DFT results

Crystal & Symmetry & Theory & Shear modulus μ [GPa] & Modulus of elasticity [GPa] \\
\hline
Fe₂Ni & #139 & r2SCAN & 41 & 114 \\
ZnNiFeGaO₅ & #156 & r2SCAN+U & 45 & 125 \\